r2SCAN meta-GGA predicts that BiCaO5P (#2) has a bulk elastic modulus of 56 GPa.

r2SCAN meta-GGA gives Co2La3Sn4 (#12) a bulk elastic modulus of 67 GPa.

r2SCAN+rVV10 gives Ba2Cl7Sc (#4) a bulk elastic modulus of 28 GPa.

r2SCAN meta-GGA gives La21Mn8Sn7C12 (Fm-3m) a bulk elastic modulus of 62 GPa.

r2SCAN meta-GGA gives GdRhZn (#62) a bulk elastic modulus of 106 GPa.

r2SCAN meta-GGA gives NRhTi3 (#63) a bulk elastic modulus of 201 GPa.

r2SCAN meta-GGA gives AlAuGa (#129) a bulk elastic modulus of 101 GPa.

r2SCAN meta-GGA gives Hf2Pt9Sc (#123) a bulk elastic modulus of 240 GPa.